Al(N(CH3)2)Cl2/RuAl(100) (Al-terminated) was studied in rev-vdW-DF2, where its d_min(Al–Ru), adsorbate Al to surface Ru equals 2.53 Å, its shortest adsorbate-surface Al-Al bond length equals 2.66 Å, its d_min(N–Al), adsorbate N to surface Al equals 2.02 Å, its d_min(Cl–Al), adsorbate Cl to surface Al equals 2.48 Å, its Al–N bond distance in the adsorbate equals 1.96 Å and its C–N bond distance in the adsorbate equals 1.48 Å.